gas-phase reaction MoCp2 + Si(OH)(CH3)(OSiH3)2 → MoH(OSi(CH3)(OSiH3)2)Cp2, second reactant: a molecular model of a silanol beside a methyl; surface modeled: a low-k organosilicate by ωB97X-D3(BJ) => entropy of reaction at 298 K and 1 bar -236.2 J/(mol K), ZPE contribution to the enthalpy of reaction 11.1 kJ/mol
reaction of SiCl(CH3)2(NH2) with NH3 to form SiCl(CH3)(NH2)2 and CH4 in the gas phase by ωB97X-D3(BJ) => entropy of reaction at 298 K and 1 bar -4.3 J/(mol K), ZPE contribution to the enthalpy of reaction -0.5 kJ/mol
ligand-exchange reaction SiHCl3 + Si(CH3)3[N(CH3)2] → SiHCl2N(CH3)2 + SiCl(CH3)3 in the gas phase by ωB97X-D3(BJ) => entropy of reaction at 298 K and 1 bar 6.4 J/(mol K), ZPE contribution to the enthalpy of reaction 1.5 kJ/mol
gas-phase reaction Hf(CH3O)(MeCp)2(CH3) + cyclo[NHSiH2NHSiH2] → Hf(NHSiH2NHSiH2(cyclo[C(CH3)CHCHCHCH]))(CH3O)(MeCp)(CH3), second reactant: a molecular model of a silazane ring of two Si; surface modeled: silicon nitride by ωB97X-D3(BJ) (remark: the new group bends back onto the metal, which a surface may not allow; a structure keeps a stray imaginary mode) => entropy of reaction at 298 K and 1 bar -171.3 J/(mol K), ZPE contribution to the enthalpy of reaction 2.0 kJ/mol
reaction of WH2(O)F2 with H2 to form WH3(O)F and HF in the gas phase by ωB97X-D3(BJ) => entropy of reaction at 298 K and 1 bar 22.3 J/(mol K), ZPE contribution to the enthalpy of reaction 11.7 kJ/mol
the gas-phase insertion WCl5 + GeH2 → W(GeH2Cl)Cl4 by ωB97X-D3(BJ) (remark: the bond is only partly broken in the product) => entropy of reaction at 298 K and 1 bar -158.2 J/(mol K), ZPE contribution to the enthalpy of reaction 15.5 kJ/mol
gas-phase ligand-exchange reaction HfF4 + SiH(CH3)3 → HfHF3 + SiF(CH3)3 by ωB97X-D3(BJ) => entropy of reaction at 298 K and 1 bar 11.5 J/(mol K), ZPE contribution to the enthalpy of reaction -3.6 kJ/mol
reaction of SiF2(OH)2 with H2O to form SiF(OH)3 and HF in the gas phase by ωB97X-D3(BJ) => entropy of reaction at 298 K and 1 bar -9.1 J/(mol K), ZPE contribution to the enthalpy of reaction -1.2 kJ/mol